First-principles data

formula & symmetry & system & theory & remark & result \\
\hline
low-density amorphous InGaZnO4 (5.53 g/cm³) & - & Ga atom (bonded to 4 O; 3.98 Å from the defect) at an O vacancy holding two H (charge +2; as one H on metal and a hydroxyl; the missing O was bonded to 1 In and 2 Ga; nearest metals Ga at 1.7 Å, In at 2.2 Å, Ga at 2.5 Å, Zn at 3.0 Å and Ga at 3.5 Å) & LAK on r2SCAN geometries & such values missed their lab check; a learned potential made the glass & ⁷¹Ga C_Q -23.9 MHz \\
CH adlayer on the Si-terminated CoSi2(111) surface & - & cell cross-section 1.12 nm^2 & r2SCAN+rVV10//rev-vdW-DF2 & not checked against measurements; the surface itself rearranges & average formation energy per adsorbate at a coverage of 8.1 nm⁻², relative to gas-phase CH4 and H2 1.63 eV; average formation energy per adsorbate at a coverage of 9.9 nm⁻², relative to gas-phase CH4 and H2 1.65 eV; average formation energy per adsorbate at a coverage of 10.8 nm⁻², relative to gas-phase CH4 and H2 1.68 eV \\
C on O's site with added F near the interface of amorphous SiO2 on amorphous InGaZnO4 (model 2) & - & 6.6 Å into the amorphous InGaZnO4 from interface 1 & r2SCAN & one site in one model; includes a wider rearrangement of the stack; an unsure charge correction; not checked against measurements & binding energy of F relative to interstitial F at 7.0 Å into the amorphous InGaZnO4, positive for bound, EF at the a-InGaZnO4 VBM 0.02 eV; binding energy (positive if bound) relative to interstitial F 7.0 Å into the amorphous InGaZnO4, Fermi level at mid-gap of amorphous InGaZnO4 0.57 eV; Eb(F) referenced to F interstitial 7.0 Å inside a-InGaZnO4, bound > 0, EF = EC of a-InGaZnO4 0.57 eV \\
cubic Ni & Fm-3m, no. 225 & He bound to a monovacancy, ferromagnetic, He with 12 Ni neighbors & RPBE & - & energy quantum of the softest of the three localised helium vibrations with the host held fixed 50 meV; He LVM energy (middle of 3 modes, fixed host) 50 meV; highest He vibrational frequency ħω in the rigid-lattice approximation 50 meV \\
α-Ti & P63/mmc, no. 194 & substitutional gallium impurity neighboring a monovacancy, in the most stable geometry along its diffusion pathway & r2SCAN & - & on-site magnetic moment of the solute 0.0 μB; difference in total spin moment between the defective and perfect supercells, M(defect) − M(perfect) 0.9 μB \\
reaction Ru(C2H5)Cp(CO)2* + H* → RuCp(CO)2* + C2H6* on Ru(0001) & - & - & rev-vdW-DF2 & this method puts whole depositions too far uphill & ΔEr (each adsorbed species calculated separately) -0.83 eV \\
fluorinated β-phase Ga2O3(010) with 11.6 F per square nanometre & - & reaction GaI3* → Ga vacancy + GaI3(g) at a top Ga atom (originally bonded to 3 F and 2 O), 1.37 nm^2 surface supercell & RPBE//r2SCAN+rVV10 & not checked against measurements; a state may be metastable; the surface is metastable, as it has a lower form & energy change on desorption of the etch product 1.30 eV \\
HfO2 & Pca21 & vacancy of O next to interstitial H, in its lowest form at each charge & HSE06 & not checked against measurements & minimum eigenvalue of the elastic dipole tensor P(q = -1), electron chemical potential at the VBM (positive for a defect that expands the host) -1.0 eV; intermediate principal value of the elastic dipole tensor (positive = expansive) for charge state -1, Fermi level at the VBM 1.8 eV; most positive principal value of the elastic dipole tensor for charge state -1, Fermi level pinned at the VBM (positive for an expansive defect) 3.8 eV \\
bcc W asymmetric Σ27 35.4° (1 -4 1)/(-11 -4 5) grain boundary with interstitial C & - & MLIP stability rank 41/77 (rank 1 most stable), solute coverage 0.78 atoms/nm² & r2SCAN + Landauer transport & this method missed its lab check on pure metals' clean boundaries & added area-specific resistance vs. the undoped boundary 0.109 fΩ m²; area-normalized resistance 1.56 fΩ m²; mean electron reflection probability for incidence from the (1 -4 1) grain 57.7 %; mean electron reflection probability for incidence from the (-11 -4 5) grain 56.7 %; areal Landauer conductance 0.3665 ×10¹⁵ S/m² \\
W-decorated Σ11 (113)[1-10] STGB of FCC Cu & - & dopant on Cu site, 4.72 dopant atoms/nm² & PBEsol + Landauer transport & the same calculation in r2SCAN missed its lab check on pure metals' clean boundaries; may not be converged & added area-specific resistance vs. the undoped boundary 1.11 fΩ m²; area-normalized resistance 1.17 fΩ m²; mean electron reflection probability 57.2 %; areal Landauer conductance 0.4872 ×10¹⁵ S/m² \\
NH2 on H-terminated Si(111), all top-layer Si dangling bonds capped by H & - & molecular adsorbate, areal density 0.87 nm⁻² & r2SCAN+rVV10 & at best metastable, as a reacted form is lower in r2SCAN+rVV10; a bond of the surface opens & energy cost of deforming the surface to its adsorbed geometry 2.33 eV; adsorbate deformation energy 0.08 eV; adsorbate-slab interaction energy, excluding deformation energies -3.60 eV; ΔEc,nl on adsorption (nonlocal dispersion term) -0.11 eV; zero-point energy change upon adsorption (ΔZPE) 0.17 eV; ω_max of the adsorbate (harmonic) 3672 cm⁻¹ \\
fluorine adatom on fluorine-precovered molybdenum (321) (10.8 × 10¹⁴ preadsorbed atoms/cm²) & - & cell cross-section 1.11 nm^2 & rev-vdW-DF2 & - & shortest F–Mo bond length between adsorbate and surface 2.08 Å \\
SiCl2F(a) → SiClF(a) + Cl(a) on the Si-terminated (111) face of TiSi2, Strukturbericht C54 & - & - & harmonic transition-state theory on optB88-vdW//rev-vdW-DF2 & the same calculation in rev-vdW-DF2 missed its lab check on barriers; the saddle has no imaginary mode on a rigid slab & log10 of the rate constant of the forward reaction in s⁻¹ at 200 °C 10.1; log10 of the rate constant of the forward reaction in s⁻¹ at 300 °C 10.5; log10 of the rate constant of the forward reaction in s⁻¹ at 400 °C 10.9; log10(k_rev/s⁻¹) at 300 °C, per site at unit coverages 11.9 \\
gas-phase dissociation tBuCl⁻ (in loosely held pieces) → CH3CCl(CH2)CH3 + H⁻ & - & parent molecule: tert-butyl chloride & ωB97M-V//ωB97X-D3(BJ) & not checked against measurements & dissociation energy D_0 3.84 eV \\
Si0.5Ge0.5(100)-(2×1), with one H on each dimer atom & - & etch step (*Si)2(*SiH)GeF + HF(g) + H2O(g) → (*Si)(*SiH)GeF2 + *SiH + H2O(g) (HF breaking the Ge-Si back bond, with H2O as the proton's relay), at a site where one Ge atom starts bonded to F at 1.76, Si at 2.40, Si at 2.41, Si at 2.45 Å, 1.22 nm² cell & RPBE//r2SCAN+rVV10 & not checked against measurements; one random arrangement of the alloy; other bonds change too & energy change of reaction, separated reactants to products after desorption 0.29 eV; reaction energy before product desorption, relative to the separated reactants 0.27 eV; E_des of the gaseous product 0.02 eV \\
amorphous 2:1:3 indium-gallium-zinc oxide & - & Zn atom (bonded to 4 O at 1.90 to 2.17 Å), pristine structure from quench run 1 & HSE06 on r2SCAN geometries & such values missed their lab check; a learned potential made the glass & zinc-67 quadrupolar coupling C_Q 29.2 MHz \\